DFT results

a free-standing (001) film of 4 cation layers cut from tetragonal (P42/nmc) HfO2, indexed on a 3.6 × 3.6 × 5.2 Å cell, bare
functional: r2SCAN+rVV10
remark: not checked against measurements; it may have no barrier to the lower form; only metastable; the k-mesh can miss a band edge
EA (bulk band edge, mean of both faces): 3.01 eV